Computed values

Task: estimate the WC result for GaAl3Sb2As2 (Pm) (remark: doubtful: it includes the strain energy of another functional's geometry).
Answer: energy of mixing from GaAl3Sb4 and GaAl3As4 in the Pm structure 20.12 meV/atom